1. Ga3AlO6 (Cm), neutral Al vacancy, 40-atom cell, from the pure elements: PET-OMat-S (machine-learned potential) formation energy E_f 11.86 eV
2. tetragonal ScZrCu₂ (P4/mmm, No. 123), neutral Zr-site vacancy (V_Zr), 32-site supercell, all Δμ = 0 relative to the elemental phases: r²SCAN (remark: doubtful: it includes the strain energy of another functional's geometry) formation energy E_f 1.70 eV
3. Al5P2As2Sb (Imm2), neutral Sb-on-Al antisite (next to 4 As), 30-atom cell, from the pure elements: r²SCAN formation energy E_f 3.01 eV
4. Nb4Se7Te (P3m1), neutral Se vacancy (site 5 of 7), 36-atom cell, from the pure elements: PET-OMat-S (machine-learned potential) (remark: doubtful: it includes the strain energy of another functional's geometry) formation energy E_f 2.68 eV
5. hexagonal ordered W₀.₂₅Mo₀.₇₅Te₂ (P6̄m2, No. 187), neutral Te-site vacancy (V_Te) (site 4 of 4), 36-site supercell, all Δμ = 0 relative to the elemental phases: r²SCAN (remark: doubtful: it includes the strain energy of another functional's geometry) formation energy E_f 1.76 eV
6. NiB (Cmcm), neutral B vacancy, 24-atom cell, B-rich: r²SCAN (remark: doubtful: it includes the strain energy of another functional's geometry) formation energy E_f 0.33 eV
7. W4SSe7 (Pm), neutral W vacancy (site 2 of 4), 24-atom cell, from the pure elements: rev-vdW-DF2 (remark: doubtful: it includes the strain energy of another functional's geometry) formation energy E_f 4.62 eV
8. ZrSi5N8 (I-4), neutral Zr-on-Si antisite (site 2 of 2), 28-atom cell, from the pure elements: AM05 (remark: doubtful: it includes the strain energy of another functional's geometry) formation energy E_f -1.60 eV